Simulation summary

Crystal  Space group  Method  Shear modulus of elasticity [GPa]  Modulus of elasticity [GPa]  Negative ratio of transverse to axial strain  Density ρ [g/cm³]  Bulk modulus under hydrostatic loading [GPa]  Universal anisotropy  experiment
rhombohedral Ba2PdZnAl6  R-3m  r2SCAN meta-GGA  34.0  85.5  0.26  4.30  58.1  0.74  -
tetragonal CuGaAl6  P4/mmm  r2SCAN meta-GGA  35.1  93.7  0.33  3.99  94.0  0.02  -
Ba3ThSe7  Imm2  r2SCAN+rVV10  21.2  54.8  0.29  5.73  43.9  0.31  -
tetragonal AgAlSe2  P42/m  r2SCAN+rVV10  6.5  17.1  0.31  4.31  14.6  2.8  AgAlSe2 (chalcopyrite, I-42d): density 5.07 g/cm³ (X-ray)
orthorhombic Sc6IrZn5  Cmmm  r2SCAN meta-GGA  53.7  135  0.26  6.04  93.2  0.99  -
monoclinic SrCa2F7  Cm  r2SCAN meta-GGA  36.1  94.1  0.30  3.74  78.6  0.30  -
orthorhombic Ba6PS4  Cmcm  r2SCAN+rVV10  19.8  50.4  0.27  4.31  36.8  0.43  -
tetragonal ScZrRuZn  P4mm  r2SCAN meta-GGA  59.9  154  0.29  7.08  119  0.16  -